{"compound": "K₂PdBr₂F₂", "space_group": "Cmmm", "method": "r²SCAN", "energy of formation [eV/atom]": -1.84}
{"compound": "Ge₂ON₂", "space_group": "Cmc2₁", "method": "r²SCAN with independent particles and HSE06's gap, where absorption reaches 1 per μm", "remark": "by direct transitions alone, 0.26 eV above the indirect gap", "photon energy at which absorption reaches 1 per μm [eV]": 4.69}